BaScAuSe3 (P21/m), (010) surface, 10.2 Å film
functional: HISS
theoretical E_g: 2.2 eV

HfVGa(100) surface (P4/nmm), slab thickness = 7.4 Å
functional: HISS
theoretical E_g: 0.0 eV